Calculated properties

* Sc4AlGa3 (Cm): PET-OMat-S (machine-learned potential) (remark: doubtful: the cell and its end members may not have kept one structure) alloy formation enthalpy from the Cmcm parent compounds ScGa and ScAl 17.59 meV/atom